Computed values

α-Al2O3 (R-3c), Ca on Al's site next to Cl on O's site, charge +2, spin 1, about C1 symmetry, nucleus: Ca with 7 O at 2.09 to 2.84 Å and 1 Cl at 2.50 Å, part of the defect, 4.04 Å from the atom with the most spin | HSE06 (remark: the isotropic part lacks core polarization) | smallest-magnitude principal value of the ⁴³Ca hyperfine tensor -8.62 MHz | middle principal ⁴³Ca hyperfine interaction constant by absolute value -10.9 MHz | largest principal ⁴³Ca hyperfine interaction constant by absolute value -15.2 MHz
monoclinic HfO2 (P21/c), Ca on Hf's site next to S on O's site, charge +1, spin 1/2, on the O site with 3 Hf at a mean 2.08 Å, about C1 symmetry, nucleus: Ca with 6 O at 2.15 to 2.42 Å and 1 S at 2.68 Å, part of the defect, 2.68 Å from the atom with the most spin | HSE06 (remark: this charge is never the stable one; the isotropic part lacks core polarization) | smallest-magnitude principal value of the ⁴³Ca hyperfine tensor 0.64 MHz | middle principal ⁴³Ca hyperfine interaction constant by absolute value 0.74 MHz | largest principal ⁴³Ca hyperfine interaction constant by absolute value -2.18 MHz